DFT-r2SCAN gives HfPd<sub>2</sub>Zn<sub>3</sub> (space group P4mm) a volume-normalized absorption cross section of a small nanosphere in water (400–700 nm) of 23 μm²/μm³ and a volume-normalized absorption cross section of a small nanosphere in water (700–1350 nm) of 4.6 μm²/μm³.

DFT-r2SCAN predicts that TiIrPtZn (space group F-43m) has a volume-normalized absorption cross section of a small nanosphere in water (400–700 nm) of 10 μm²/μm³ and a volume-normalized absorption cross section of a small nanosphere in water (700–1350 nm) of 6.3 μm²/μm³.

DFT-r2SCAN gives Mg<sub>6</sub>RuGa<sub>2</sub> (space group P-62m) a volume-normalized absorption cross section of a small nanosphere in water (400–700 nm) of 12 μm²/μm³ and a volume-normalized absorption cross section of a small nanosphere in water (700–1350 nm) of 3.2 μm²/μm³.

DFT-r2SCAN gives Fe<sub>4</sub>CoAl (space group P4/mmm) a volume-normalized absorption cross section of a small nanosphere in water (400–700 nm) of 15 μm²/μm³ and a volume-normalized absorption cross section of a small nanosphere in water (700–1350 nm) of 5.4 μm²/μm³.

DFT-r2SCAN predicts that CaMgAu<sub>2</sub>Al (space group I-4m2) has a volume-normalized absorption cross section of a small nanosphere in water (400–700 nm) of 26 μm²/μm³ and a volume-normalized absorption cross section of a small nanosphere in water (700–1350 nm) of 3.4 μm²/μm³.

DFT-r2SCAN gives Sr<sub>3</sub>Zn<sub>4</sub>Sn<sub>4</sub> (space group Immm) a volume-normalized absorption cross section of a small nanosphere in water (400–700 nm) of 16 μm²/μm³ and a volume-normalized absorption cross section of a small nanosphere in water (700–1350 nm) of 6.9 μm²/μm³.

r²SCAN+rVV10 gives NdSb (space group P4/mmm) a volume-normalized absorption cross section of a small nanosphere in water (400–700 nm) of 11 μm²/μm³ and a volume-normalized absorption cross section of a small nanosphere in water (700–1350 nm) of 4.0 μm²/μm³.

DFT-r2SCAN gives Sc2MgFeC (space group P4/mmm) a volume-normalized absorption cross section of a small nanosphere in water (400–700 nm) of 18 μm²/μm³ and a volume-normalized absorption cross section of a small nanosphere in water (700–1350 nm) of 7.3 μm²/μm³.

DFT-r2SCAN predicts that SrTiRh (space group P4/nmm) has a volume-normalized absorption cross section of a small nanosphere in water (400–700 nm) of 19 μm²/μm³ and a volume-normalized absorption cross section of a small nanosphere in water (700–1350 nm) of 6.2 μm²/μm³.

DFT-r2SCAN gives MgZrZn<sub>17</sub> (space group R3m) a volume-normalized absorption cross section of a small nanosphere in water (400–700 nm) of 7.9 μm²/μm³ and a volume-normalized absorption cross section of a small nanosphere in water (700–1350 nm) of 3.3 μm²/μm³.

DFT-r2SCAN gives Mo<sub>4</sub>Al (space group I4/m) a volume-normalized absorption cross section of a small nanosphere in water (400–700 nm) of 8.0 μm²/μm³ and a volume-normalized absorption cross section of a small nanosphere in water (700–1350 nm) of 3.0 μm²/μm³.

DFT-r2SCAN predicts that BiSc<sub>3</sub>N<sub>2</sub> (space group P6<sub>3</sub>/mmc) has a volume-normalized absorption cross section of a small nanosphere in water (400–700 nm) of 27 μm²/μm³ and a volume-normalized absorption cross section of a small nanosphere in water (700–1350 nm) of 5.8 μm²/μm³.

DFT-r2SCAN gives Sc<sub>2</sub>PdZn<sub>3</sub> (space group Fmmm) a volume-normalized absorption cross section of a small nanosphere in water (400–700 nm) of 24 μm²/μm³ and a volume-normalized absorption cross section of a small nanosphere in water (700–1350 nm) of 5.1 μm²/μm³.

DFT-r2SCAN predicts that La<sub>2</sub>Pt<sub>3</sub>As (space group Fmmm) has a volume-normalized absorption cross section of a small nanosphere in water (400–700 nm) of 14 μm²/μm³ and a volume-normalized absorption cross section of a small nanosphere in water (700–1350 nm) of 4.4 μm²/μm³.

DFT-r2SCAN predicts that EuHfRh<sub>2</sub> (space group P4/mmm) has a volume-normalized absorption cross section of a small nanosphere in water (400–700 nm) of 20 μm²/μm³ and a volume-normalized absorption cross section of a small nanosphere in water (700–1350 nm) of 5.8 μm²/μm³.

DFT-r2SCAN gives Mg<sub>2</sub>Rh<sub>2</sub>Si (space group P4/mbm) a volume-normalized absorption cross section of a small nanosphere in water (400–700 nm) of 20 μm²/μm³ and a volume-normalized absorption cross section of a small nanosphere in water (700–1350 nm) of 5.7 μm²/μm³.

DFT-r2SCAN predicts that YRuAl (space group Pbcm) has a volume-normalized absorption cross section of a small nanosphere in water (400–700 nm) of 16 μm²/μm³ and a volume-normalized absorption cross section of a small nanosphere in water (700–1350 nm) of 4.7 μm²/μm³.

DFT-r2SCAN predicts that La<sub>2</sub>Ni<sub>4</sub>Ga<sub>3</sub>Sn (space group P-4m2) has a volume-normalized absorption cross section of a small nanosphere in water (400–700 nm) of 22 μm²/μm³ and a volume-normalized absorption cross section of a small nanosphere in water (700–1350 nm) of 5.7 μm²/μm³.

DFT-r2SCAN gives Y<sub>3</sub>Mg<sub>3</sub>Au<sub>2</sub>Ga (space group P-62m) a volume-normalized absorption cross section of a small nanosphere in water (400–700 nm) of 20 μm²/μm³ and a volume-normalized absorption cross section of a small nanosphere in water (700–1350 nm) of 5.0 μm²/μm³.

DFT-r2SCAN predicts that SrCu2Al9 (space group I41/amd) has a volume-normalized absorption cross section of a small nanosphere in water (400–700 nm) of 8.6 μm²/μm³ and a volume-normalized absorption cross section of a small nanosphere in water (700–1350 nm) of 1.9 μm²/μm³.

DFT-r2SCAN gives YScMg14 (space group P4/mmm) a volume-normalized absorption cross section of a small nanosphere in water (400–700 nm) of 13 μm²/μm³ and a volume-normalized absorption cross section of a small nanosphere in water (700–1350 nm) of 2.8 μm²/μm³.

DFT-r2SCAN gives AlP3 (space group R-3m) a volume-normalized absorption cross section of a small nanosphere in water (400–700 nm) of 5.5 μm²/μm³ and a volume-normalized absorption cross section of a small nanosphere in water (700–1350 nm) of 0.44 μm²/μm³.

DFT-r2SCAN gives MnPd<sub>5</sub>P (space group P4/mmm) a volume-normalized absorption cross section of a small nanosphere in water (400–700 nm) of 15 μm²/μm³ and a volume-normalized absorption cross section of a small nanosphere in water (700–1350 nm) of 4.7 μm²/μm³.

DFT-r2SCAN gives FeRhPd<sub>2</sub> (space group P4mm) a volume-normalized absorption cross section of a small nanosphere in water (400–700 nm) of 13 μm²/μm³ and a volume-normalized absorption cross section of a small nanosphere in water (700–1350 nm) of 3.5 μm²/μm³.